DFT results

HfZrO<sub>4</sub> (Pc, #7), Ta incorporated on the Hf sublattice complexed with C incorporated on the O sublattice, polar orthorhombic phase, Hf and Zr in alternate (001) planes, charge +3, on the O site with 2 Hf at 2.04 to 2.13 Å and 1 Zr at 2.17 Å, atom: O with 1 C at 1.51 Å, 1 Ta at 2.05 Å, 1 Zr at 2.35 Å and 1 Hf at 2.65 Å, 1.5 Å from the defect by HSE06 ΔSCF on r²SCAN geometries (remark: such values missed their lab check) → core-level O 1s binding-energy shift (relative to the same site in the perfect crystal) 2.28 eV, core-level O 1s binding-energy shift (relative to the mean over O's sites in the perfect crystal) 2.03 eV
H-saturated Si(001)-(2×1) with in-plane strain ε<sub>xx</sub> = ε<sub>yy</sub> = −3.0%, neutral N atom on Si's site, simulation cell of area 2.22 nm² by r²SCAN+rVV10 (remark: includes a rearrangement of the surface; its k-points omit Γ, so the gap may be too wide; the dopant has lost some of that site's bonds) → highest occupied level of the slab (with N in the second atomic layer, relative to vacuum) -4.48 eV, lowest unoccupied level of the slab (with N in the second atomic layer, relative to vacuum) -3.75 eV